Y2ScTe (Amm2) by r2SCAN+rVV10 -> elastic modulus c11 103 GPa, elastic modulus c12 48.0 GPa, elastic modulus c13 40.0 GPa, elastic modulus c22 97.6 GPa, elastic modulus c23 20.9 GPa, elastic modulus c33 127 GPa
Sb2O2(SO4) (P21212) by r2SCAN+rVV10 -> elastic modulus c44 9.4 GPa, elastic modulus c55 16.1 GPa, elastic modulus c66 31.4 GPa
Zr₄GaGe₃ (zirconium gallium germanide) (Pm) by DFT (r2SCAN) -> elastic modulus c11 259 GPa, elastic modulus c12 67.0 GPa, elastic modulus c13 78.9 GPa, elastic modulus c22 216 GPa, elastic modulus c23 102 GPa, elastic modulus c33 204 GPa
Zr₄PtAg intermetallic (P4/mmm) by DFT (r2SCAN) -> elastic modulus c11 201 GPa, elastic modulus c12 80.0 GPa, elastic modulus c13 105 GPa, elastic modulus c33 146 GPa, elastic modulus c44 70.0 GPa, elastic modulus c66 44.5 GPa
BaPdPtAs₂ (barium palladium platinum arsenide) (I4/mmm) by DFT (r2SCAN) -> elastic modulus c11 141 GPa, elastic modulus c12 71.9 GPa, elastic modulus c13 66.6 GPa, elastic modulus c33 156 GPa, elastic modulus c44 44.3 GPa, elastic modulus c66 39.4 GPa
Co₃Si₄ (cobalt silicide) (C2/m) by DFT (r2SCAN) -> elastic modulus c44 99.8 GPa, elastic modulus c55 65.4 GPa, elastic modulus c66 65.5 GPa, elastic modulus c15 -22.3 GPa, elastic modulus c25 0.7 GPa, elastic modulus c35 -19.5 GPa
Ba₃PtSe₂ (barium platinum selenide) (Immm) by r2SCAN+rVV10 -> elastic modulus c44 15.2 GPa, elastic modulus c55 39.5 GPa, elastic modulus c66 15.1 GPa
La₄AuIn₃ intermetallic (P4/mmm) by DFT (r2SCAN) -> elastic modulus c11 68.0 GPa, elastic modulus c12 38.1 GPa, elastic modulus c13 50.7 GPa, elastic modulus c33 70.5 GPa, elastic modulus c44 31.0 GPa, elastic modulus c66 34.4 GPa